Computed values

Compound; Symmetry; System; Theory; Remark; Electron affinity [eV]
rhombohedral ordered Cd0.5Zn0.5S0.75Se0.25(11-20) slab; #160; film 10.0 angstroms in thickness; DFT (PBEsol); -; 4.18
monoclinic Br4MgPb; #10; sheet, number of layers: 2; r2SCAN+D3(BJ); -; 3.46
ReS4W; -; sheet; r2SCAN+SOC; -; 5.69
LiZnCl3; -; sheet; r2SCAN+rVV10; -; 2.77
trigonal CaSn2Te3(10-10) slab; #164; film 7.7 angstroms in thickness; r2SCAN meta-GGA; -; 4.21
matlockite-type BaClF(100) slab; -; film 10.9 angstroms in thickness; HSE06 hybrid DFT; -; 0.90
tetragonal Pb4S5Sn(100) slab; #87; film 4.6 angstroms in thickness; r2SCAN+rVV10; -; 4.09
IrBiTe; P213; (001) surface, 6.5 Å film; r2SCAN meta-GGA; -; 4.32
tetragonal rubidium hexabromotellurate (Rb2TeBr6); #87; (101) slab, film 12.4 angstroms in thickness; r2SCAN meta-GGA; -; 3.92
gallium selenide (GaSe); -; arsenic incorporated on the selenium sublattice in a sheet, 1/18 substitution; r2SCAN meta-GGA; -; 5.41
monoclinic lead hafnate (PbHfO3); #12; (110) slab, film 3.7 angstroms in thickness; rev-vdW-DF2; -; 2.28
monoclinic ordered Sn0.5Ge0.5Se2; #11; sheet, number of layers: 2; HSE03; doubtful: this k-mesh is coarse for a metal; 5.53
trigonal ordered CaAuAs0.5Sb0.5(11-20) slab; #156; film 6.8 angstroms in thickness; MVS; -; 3.05
tetragonal ordered Si0.5Sn0.5(001) slab; #95; 11.9 Å layer with hydrogen surface passivation; r2SCAN meta-GGA; -; 3.73
tetragonal niobium oxide arsenate (NbAsO5); #85; (100) slab, film 6.6 angstroms in thickness; r2SCAN+D3(BJ)-ATM+SOC; -; 5.05
tetragonal CuOPTh(100) slab; #129; film 7.7 angstroms in thickness; HSE06 hybrid DFT; -; 2.90
orthorhombic LiNaTe(100) slab; #62; film 11.4 angstroms in thickness; vdW-DF2; -; 3.85
RhPoBr; -; neutral Rh vacancy in a sheet, 36-atom cell; HISS; -; 4.64
tetragonal Ag2AlBSe4(100) slab; #82; film 11.5 angstroms in thickness; mBEEF; -; 4.92
LiZrRhSn; F-43m; (110) surface, 6.8 Å film; HISS+SOC; -; 3.08
tetragonal Br2Cs(110) slab; #139; film 13.8 angstroms in thickness; HSE06 hybrid DFT; -; 3.08
GaAlBAs3; Cm; (010) surface, 3.8 Å film; DFT (PBEsol); -; 3.77
Pt4S2Se3Te3; -; sheet; rVV10; doubtful; 4.34
tetragonal LaO2TeY(100) slab; #107; film 4.0 angstroms in thickness; HSE06 hybrid DFT; -; 1.64